## alpha-gallium(III) nitride, antisite Ga on the N sublattice, charge +1, spin 3/2, about C3v symmetry, nucleus: Ga with 4 N at 1.96 to 1.97 Å, 3.27 Å from the atom with the most spin
hybrid DFT (HSE06) results
remark: the isotropic part lacks core polarization
principal ⁶⁹Ga hyperfine value (smallest in size): -11.1 MHz
principal ⁶⁹Ga hyperfine value (middle in size): -11.6 MHz
principal ⁶⁹Ga hyperfine value (largest in size): -11.6 MHz